Calculated properties

| formula | space group | case | theory | remark | result |
|---|---|---|---|---|---|
| aqueous equilibrium [Co(C2H4NO2)2(H2O)2] + C2H4NO2⁻ ⇌ [Co(C2H4NO2)3]⁻ + 2 H2O | - | ligand, in any protonation state: glycinate | PBE0-D3(BJ)/SMD//B3LYP-D4 with no outer waters | the same calculation in ωB97M-V/SMD missed its lab check; the method's mean absolute error on like measurements is 10.0 log units | log10 K$_{assoc}$ at T = 25 °C 9.8 |
| Mg3CdTe4 | P-43m | Ir on Mg's site, an ordered alloy | r2SCAN+rVV10 | this charge state isn't settled | net atomic charge of Ir from Bader analysis, defect charge state +1 -0.13 e |
| reaction Zr(CH3CH(CH2)CH3)Cp2Cl* → Zr(CH3C(CH2)CH3)Cp2Cl* + H* on Al-terminated D023-ZrAl3(110) | - | - | harmonic transition-state theory on optB88-vdW//rev-vdW-DF2 | the same calculation in rev-vdW-DF2 missed its lab check on barriers | log10 k$_{fwd}$ (s⁻¹) at 200 °C 2.8; log10 k$_{fwd}$ (s⁻¹) at 300 °C 4.6; log10 k$_{fwd}$ (s⁻¹) at 400 °C 5.9; log10 of the site-normalized backward rate constant in s⁻¹ at unit coverages, 300 °C 5.4 |
| rhenium (Re) | P6$_3$/mmc, #194 | oxygen diffusing interstitially | PBEsol on rescaled r2SCAN geometries | the same calculation in r2SCAN missed its lab check on diffusivities; reaching this path from the most stable site may cost more | [001] migration barrier ΔE$_{mig}$ without zero-point vibrational energy (ZPVE) 1.09 eV; diffusion barrier along [001] with r2SCAN zero-point correction 1.05 eV |